Crystal & Space group & Theory & Valence-band separation E$_{v1}$ − E$_{v2}$ [eV] \\
\hline
CsLi$_2$SeBr & I4mm, No. 107 & r2SCAN+rVV10 & 0.00 \\
alpha-RbN3 & I4/mcm & r2SCAN meta-GGA & 0.20 \\
Tl$_4$ScBr$_7$ (thallium scandium bromide) & C2/m, No. 12 & r2SCAN+rVV10 & 0.18 \\
C$_6$H$_5$NO$_2$S$_3$ & P2$_1$/c, No. 14 & r2SCAN+rVV10 & 0.00 \\
Rb$_3$Cd$_2$Cl$_7$ (rubidium cadmium chloride) & I4/mmm, No. 139 & r2SCAN+rVV10 & 0.00 \\
BaSrSiS$_4$ & P2$_1$/m, No. 11 & r2SCAN+rVV10 & 0.04 \\
Rb$_2$Pb(CO$_3$)$_2$ & R$\bar{3}$m, No. 166 & r2SCAN meta-GGA & 0.00 \\
molybdenum(VI) oxide & Pna2$_1$, No. 33 & r2SCAN meta-GGA & 0.00 \\